Simulation summary

Formula & Space group & Method & Computed band gap [eV] \\
\hline
NaLiTl2Te4 & I-42m & HSEsol & 0.20 \\
Li4ZrTiN4 & Pmm2 & DFT-HSE06 & 2.67 \\
Al2V3Mo7O18 & P3 & r²SCAN+U & 1.07 \\
Co2SeI2 & I-4m2 & DFT-HSE06 & 2.35 \\
Na2CrMoS4 & P2/c & DFT-r2SCAN & 1.08 \\
YNiPb & P-62m & DFT-r2SCAN & 0.00 \\
vacancy-ordered double perovskite Rb2TiI6 & - & DFT-HSE06 & 1.71 \\
Li3CaCuN2 & Imma & DFT-HSE06 & 1.17 \\